DFT results

When a neutral vacancy on the hafnium sublattice (3-fold site) in Hf4C3S in R-3m (32-atom host supercell) is calculated with DFT (r2SCAN), the near-Fermi-level density of states (DOS, window half-width ≈ 0.4 eV) is 0.130 states/eV per atom.
When NiCu5Al4 in P3m1 is calculated with DFT-PBEsol, the elastic stiffness coefficient c33 is 201.5 GPa, the elastic stiffness coefficient c44 is 36.28 GPa and the ν_H is 0.333.
We ran SevenNet-l3i5 (machine-learned potential) on tetrapalladium sulfide in P-42_1c and found that its formation energy is -0.2 eV/atom. In the lab, it shows a formation enthalpy of -67 kJ/mol (298 K).
We ran DFT (r2SCAN) on Mn4Co3Ni (100) in I4/mmm (4.0 Å thin film) and found that its net spin moment is 2.7 Bohr magnetons per atom.
When substitutional rhenium on the silicon site (site 1 of 5) in carborundum in P3m1 (substituted fraction x = 1/20) is calculated with mBJ, the total spin moment per cell is 1.001 Bohr magnetons and the largest local spin magnetic moment μ_spin is 0.830 Bohr magnetons.
We ran hybrid DFT (HSE06) on ScFe4As2 (001) in P4_2/mnm (9.3 Å thin film) (remark: doubtful) and found that its vacuum work function is 4.1 eV.
We ran DFT (r2SCAN) on a neutral Rh vacancy in MgTaRh2 in I4/mmm (32-atom cell) and found that its near-Fermi-level density of states (DOS, window half-width ≈ 0.4 eV) is 0.390 states/eV per atom.
We ran DFT-PBEsol on substitutional gold on the rhodium site (site 1 of 3) in Sr2Rh4CuSb3 in C222 (substituted fraction x = 1/12) and found that its cell length a is 6.188 Å, its b is 6.143 Å, its lattice constant c is 10.85 Å, its doped-site bond distance d_avg, averaged over the 4 nearest neighbours is 2.726 Å and its relative change in volume per atom is 1.136 %.
When a neutral vacancy on the aluminum sublattice in ordered AlAs0.5Sb0.5 in R-3m (vs. pure elements, 28 atoms/cell) is calculated with hybrid DFT (HSE06) (remark: doubtful: it includes the strain energy of another functional's geometry), the defect formation enthalpy ΔH_f is 0.4 eV.
When a neutral Fe vacancy (site 2 of 3) in Fe2Ge3 in P-4c2 (40-atom cell) is calculated with HISS (remark: doubtful: the run may have ended in a false, metastable or unconverged electronic or spin state), the computed energy separation between the highest filled and lowest empty states is 0.000 eV.
We ran hybrid DFT (HSE06) on the (11-20) surface of η-Ti3N2 in R-3m (4.5 Å film) and found that its near-Fermi-level density of states (DOS, window half-width ≈ 0.2 eV) is 0.182 states/eV per atom.
When substitutional iron on the manganese site in Zr2VMnGe2 in P-4m2 (substituted fraction x = 1/4) is calculated with r2SCAN+rVV10 (remark: doubtful: it includes the strain energy of another functional's geometry), the ΔE_sub is 0.6 eV.
When CaRh2GaSi in P4/nmm is calculated with MACE-MPA-0 (machine-learned potential), the formation energy is -0.9 eV/atom.
When IrCo4Al5 in P4/mmm is calculated with DFT-PBEsol, the computed band-gap energy is 0.0 eV.
When substitutional hafnium on the calcium site in ordered Ba0.5Sr0.25Ca0.25 in Cm (substituted fraction x = 1/9) is calculated with hybrid DFT (HSE06) (remark: doubtful: a missing or small moment may come from starting with too little spin, or none), the near-Fermi-level density of states (DOS, window half-width ≈ 0.4 eV) is 1.245 states/eV per atom.
We ran vdW-DF on Rh4Cu3NiAl4 in Amm2 (remark: doubtful: it includes the strain energy of another functional's geometry) and found that its formation energy is -0.3 eV/atom.
When substitutional niobium on the titanium site in Ti3Si in Pm-3n (substituted fraction x = 1/24) is calculated with PET-OMAD-S (machine-learned potential), the ΔE_sub is 0.1 eV.
We ran DFT (r2SCAN) on Cr2As (100) in P4/nmm (5.2 Å thin film) and found that its specific surface energy is 1.0 J/m².
We ran DFT-PBEsol on CaZn2GaSi (100) in I-4m2 (4.0 Å thin film) (remark: doubtful) and found that its near-Fermi-level density of states (DOS, window half-width ≈ 0.2 eV) is 0.423 states/eV per atom.
We ran SCAN+rVV10 on substitutional niobium on the lead site in α-plumbous oxide (substituted fraction x = 1/16) and found that its computed maximum bandgap in the neighbourhood of the Fermi energy is 1.244 eV and its computed energy separation between the highest filled and lowest empty states is 0.000 eV. When undoped PbO (α-PbO litharge, tetragonal, P4/nmm) is measured, the band gap is 1.92 eV.
We ran DFT-PBEsol on Cd4ZnSeTe4 (100) in I-4m2 (4.5 Å thin film) and found that its EA is 3.6 eV.
When the neutral copper interstitial in Sr4PbO5 in I4 (30-atom host supercell) is calculated with DFT-PBEsol, the total spin moment per cell is 1 Bohr magnetons and the largest local spin magnetic moment μ_spin is 0.106 Bohr magnetons.
We ran vdW-DF3-opt2 on SrW2O6 in C2/m (remark: doubtful) and found that its computed maximum bandgap in the neighbourhood of the Fermi energy is 1.692 eV.
When a neutral Ti-on-Au antisite in Ti3AuAl2 in P4/mmm (24-atom cell, from the pure elements) is calculated with hybrid DFT (HSE06) (remark: doubtful: it includes the strain energy of another functional's geometry), the defect formation enthalpy ΔH_f is 1.1 eV.